Simulation summary

DFT (PBE) run on PbGeC₂ (P6₃mc) finished: heat of formation = 1.0 eV/atom
PET-OMAD-S (machine-learned potential) run on CsSnBrI2 perovskite (P4/mmm) finished: heat of formation = -1.2 eV/atom
DFT (PBE) run on MnCoCuAl (P4mm) (remark: not the ground state) finished: density of electronic states g(E) within roughly 0.4 eV on either side of the Fermi level = 0.545 states/eV per atom, spin polarisation near the Fermi level = -4.57 %, maximum local spin moment = 3.296 μ_B
optB88-vdW run on ordered GeS₁.₅Se₀.₅ (P3m1) finished: average volume per atom = 21 A^3/atom
PET-MAD-S 1.6 (machine-learned potential) run on TiPdCdZn (Pmm2) finished: average volume per atom = 16 A^3/atom
PBEsol+D3 run on ordered GaSe₀.₅S₀.₅, ultrathin sheet finished: heat of formation = -0.6 eV/atom
GW (G0W0@PBE) run on InGaAl2N4 (P3m1), 1 + 1 superlattice finished: calculated VBM–CBM gap = 2.5 eV
SevenNet-l3i5 (machine-learned potential) run on Na6ZnAlSn (C2/m), 2 + 2 superlattice finished: average volume per atom = 28 A^3/atom
rev-vdW-DF2 run on TiReS2Te2 (P3m1) finished: density of electronic states g(E) within roughly 0.4 eV on either side of the Fermi level = 0.822 states/eV per atom
r2SCAN+rVV10 run on GeNbCSn (P3m1) finished: density of electronic states g(E) within roughly 0.4 eV on either side of the Fermi level = 0.602 states/eV per atom
DFT-LDA run on NbWS₃Te (P3m1), superlattice with 2/2 periodicity finished: calculated VBM–CBM gap = 0.0 eV
SevenNet-0 (machine-learned potential) run on Co2Pd2GeSi3 (Pm) finished: heat of formation = -0.5 eV/atom